SnGa4Sb2Se (space group No. 121), (102) surface plane, atoms: as cut, against: Si by band alignment (HSE06, as a correction to r2SCAN+rVV10) -> HSE06 conduction band offset relative to silicon 0.15 eV, HSE06 hole injection barrier from silicon -0.62 eV, lower of the electron and hole barrier heights from silicon calculated with HSE06 -0.62 eV